Calculated properties

Task: estimate the PBEsol+SOC result for Ti4CrAlN2 (P-6m2).
Answer: average DOS within approximately ±0.2 eV of the Fermi level 0.680 states/eV per atom, maximum spin magnetic moment on a single atom 2.182 μB and largest magnitude of the atomic orbital moment μL 0.016 μB

Task: estimate the DFT (LDA) result for Ti3Ga (I4/mmm) (under biaxial strain of +3% in the (001) plane).
Answer: average DOS within approximately ±0.2 eV of the Fermi level 1.078 states/eV per atom and ⟨vF⟩ 2.263 10⁵ m/s

Q: What does DFT-HSE06 give for Y3SiN (Pm-3m) (lattice fixed to that of Y3GeN)?
A: The average DOS within approximately ±0.2 eV of the Fermi level is 0.445 states/eV per atom.

Task: estimate the rSCAN result for Pd8In (I4/mmm).
Answer: average DOS within approximately ±0.2 eV of the Fermi level 1.105 states/eV per atom

Q: What does r²SCAN-L give for IrPt3 (P4/nmm)?
A: The average DOS within approximately ±0.2 eV of the Fermi level is 1.466 states/eV per atom.

Task: estimate the DFT (LDA) result for RuCo4Al5 (Cmmm).
Answer: average DOS within approximately ±0.2 eV of the Fermi level 0.299 states/eV per atom

Q: What does vdW-DF3-opt1 give for Pd2Te3 (R-3m)?
A: The average DOS within approximately ±0.2 eV of the Fermi level is 0.536 states/eV per atom.

Q: What does rev-vdW-DF2 give for Hf2MoS6 (R-3) (at 2 GPa) (remark: doubtful)?
A: The average DOS within approximately ±0.2 eV of the Fermi level is 0.528 states/eV per atom.

Task: estimate the DFT-r2SCAN result for ZrRh6Al (P4/mmm) (under biaxial strain of +2% in the (001) plane).
Answer: average DOS within approximately ±0.2 eV of the Fermi level 0.751 states/eV per atom and average in-plane normal stress (+ tensile, − compressive) 5.267 GPa

Task: estimate the DFT (LDA) result for CoGe2 (P42/mnm).
Answer: average DOS within approximately ±0.2 eV of the Fermi level 0.485 states/eV per atom

Q: What does WC give for In4SnC2Se (P-6m2)?
A: The average DOS within approximately ±0.2 eV of the Fermi level is 0.282 states/eV per atom.

Task: estimate the DFT-HSE06 result for Ti4InN2S (P-6m2) (-1.2% biaxial strain in the (11-20) plane).
Answer: average DOS within approximately ±0.2 eV of the Fermi level 0.383 states/eV per atom, ΔE vs. the undeformed cell 4.483 meV per atom and average in-plane normal stress (+ tensile, − compressive) -4.662 GPa

Task: estimate the DFT-r2SCAN result for Rh3Te4 (C2/m).
Answer: average DOS within approximately ±0.2 eV of the Fermi level 0.450 states/eV per atom

Task: estimate the HSE06+D3(BJ) result for HfZrTiTe6 (Cm) (ε = +2% along [010], all other strain components zero).
Answer: average DOS within approximately ±0.2 eV of the Fermi level 0.150 states/eV per atom

Q: What does BEEF-vdW give for V6Ga2C (I4/mmm) (under biaxial strain of +0.75% in the (100) plane) (remark: doubtful: the cells may differ in a second way, such as a distortion that only some of them made, so their differences needn't come from the stated change)?
A: The average DOS within approximately ±0.2 eV of the Fermi level is 0.785 states/eV per atom.

Task: estimate the DFT-r2SCAN result for ε-TaN (P-62m) (+2% strain applied along the [1-100] axis) (remark: doubtful: the average over energy may be far from the value at the Fermi level itself, and can even change the other way).
Answer: average DOS within approximately ±0.2 eV of the Fermi level 0.089 states/eV per atom

Task: estimate the DFT-HSE06 result for PdCu2Al3 (P4/mmm) (under biaxial strain of -1.6% in the (001) plane).
Answer: average DOS within approximately ±0.2 eV of the Fermi level 0.154 states/eV per atom

Task: estimate the DFT-PBEsol result for BaSrAgCuO4 (Pmmm) (+2.4% shear strain between [100] and [001]).
Answer: average DOS within approximately ±0.2 eV of the Fermi level 0.176 states/eV per atom, ΔE vs. the undeformed cell 1.095 meV per atom and shear stress component 0.998 GPa

Task: estimate the mBEEF result for Fe2PtCoNi4 (P4/mmm).
Answer: average DOS within approximately ±0.2 eV of the Fermi level 0.507 states/eV per atom, spin polarization near the Fermi level -44.32 % and maximum spin magnetic moment on a single atom 3.213 μB

Task: estimate the DFT-HSE06 result for NiPt3Te4 (Fmmm).
Answer: average DOS within approximately ±0.2 eV of the Fermi level 0.058 states/eV per atom

Q: What does optB88-vdW give for WNi8 (I4/mmm) (-2.4% strain applied along the [100] axis)?
A: The average DOS within approximately ±0.2 eV of the Fermi level is 1.170 states/eV per atom.

Q: What does DFT-HSE06 give for In3PAs2 (P4/mmm) (on the lattice of In3PSb2)?
A: The average DOS within approximately ±0.2 eV of the Fermi level is 0.498 states/eV per atom.

Q: What does BLYP give for Rh4CuAl5 (P4/mmm) (under biaxial strain of -2.4% in the (001) plane) (remark: doubtful)?
A: The average DOS within approximately ±0.2 eV of the Fermi level is 0.290 states/eV per atom.

Task: estimate the DFT-PBEsol result for DyCuNiGe2 (I-4m2) (-1.5% uniaxial strain along [100]).
Answer: average DOS within approximately ±0.2 eV of the Fermi level 1.851 states/eV per atom, spin polarization near the Fermi level -75.61 %, maximum spin magnetic moment on a single atom 4.649 μB, ΔE vs. the undeformed cell 1.415 meV per atom and uniaxial stress (tension positive) -2.003 GPa